Computed values

[HSE] NiZnAl [P4_2/mmc, #131]: lowest optical-branch frequency at the BZ center (negative for an imaginary mode) = 87.52 cm-1
[r²SCAN] LiLuPdSn [F-43m, #216], with the lattice vectors of LiLuNiSn: lowest optical-branch frequency at the BZ center (negative for an imaginary mode) = 158.5 cm-1
[GGA-PBEsol] Sr3AsBr3 [Pm-3m, #221]: lowest optical-branch frequency at the BZ center (negative for an imaginary mode) = 32.04 cm-1, relative permittivity εr (electronic contribution, averaged over directions) = 5.052, static refractive index n(0) averaged over directions = 2.248, signed birefringence (nε − nω) = 0.000
[r2SCAN+rVV10] VInSbF6 [P3, #143], under biaxial strain of +2% in the (0001) plane: lowest optical-branch frequency at the BZ center (negative for an imaginary mode) = 72.56 cm-1